First-principles data

According to HSE06, Mo2O4Zn (space group P1, triclinic) has a computed electronic band gap of 2.44 eV. At the r2SCAN level, Ca2S4Si (space group P2_1, monoclinic) shows an n-type DOS effective mass of 0.85 mₑ, an effective density of states at the conduction band edge at 300 K of 2e+19 cm⁻³, a ΔE to next CB of 0.45 eV, a hole mass of 1.8 mₑ, a DOS effective mass m*_DOS (holes) of 3.1 mₑ and an effective DOS N_v (T = 300 K) of 1.3e+20 cm⁻³. According to HSE06, lithiomarsturite (Ca2HLiMn2O15Si5) has a computed smallest valence-to-conduction band separation at the same k-point of 4.81 eV. At the r2SCAN level, O4PaTh (space group R-3m, rhombohedral) shows a saturation magnetic polarisation J_s of 0.14 T and a P(E_F) of 100 %.